Computed values

At the r2SCAN+SOC level, Al2 La4 Zn1 (R-3m, #166) shows a heat of formation of -0.27 eV per atom. According to SevenNet-0 (machine-learned potential), La1 O14 Y3 Zr4 (R-3m, #166) has a heat of formation of -3.45 eV per atom. According to MS2, ordered RaI0.5Br3.5 (P1, #1) (remark: doubtful: it includes the strain energy of another functional's geometry) has a heat of formation of -1.48 eV per atom. At the vdW-DF2 level, Bi2 Ca1 S4 (R-3m, #166) shows a heat of formation of -1.04 eV per atom. At the LDA level, Cu2 Se1 Si1 Te2 (Cmc21, #36) (remark: doubtful: it includes the strain energy of another functional's geometry) shows a heat of formation of 0.03 eV per atom. At the GGA-PBEsol level, Cs1 F4 Mn1 (P4/n, #85) shows a heat of formation of -2.64 eV per atom. At the GGA-PBEsol level, Nb1 O5 V1 (Pmn21, #31) shows a heat of formation of -2.49 eV per atom. At the HSE06+D3(BJ) level, VSnS4 (P2/c) (remark: doubtful: it includes the strain energy of another functional's geometry) shows a heat of formation of -0.75 eV per atom. At the PET-OMat-S (machine-learned potential) level, Au3 Hf2 Rh1 (P4mm, #99) shows a heat of formation of -0.70 eV per atom. At the MACE-MPA-0 (machine-learned potential) level, a nanosheet of Co2 Mn1 Se6 (C2/m, #12) (1L) (remark: doubtful: it includes the strain energy of another functional's geometry) shows a heat of formation of -0.33 eV per atom. At the SOGGA level, Co5 In1 Ni1 Rh1 (Pm, #6) (remark: doubtful: it includes the strain energy of another functional's geometry) shows a heat of formation of 0.13 eV per atom. At the optB86b-vdW level, a sheet of InRhBr6 (C2) (1 layer) (remark: doubtful: it includes the strain energy of another functional's geometry) shows a heat of formation of -0.85 eV per atom. At the GGA-PBEsol level, Ba8Au2P (C2/m) shows a heat of formation of -0.44 eV per atom. According to SCAN, Mg4PdPtH8 (Cmmm) (remark: doubtful: it includes the strain energy of another functional's geometry) has a heat of formation of -0.32 eV per atom. According to MACE-MPA-0 (machine-learned potential), Cu1 O2 S1 Sr2 (Immm, #71) has a heat of formation of -1.76 eV per atom. According to LDA, Ag4 In1 (R-3m, #166) (remark: doubtful: it includes the strain energy of another functional's geometry) has a heat of formation of 0.06 eV per atom.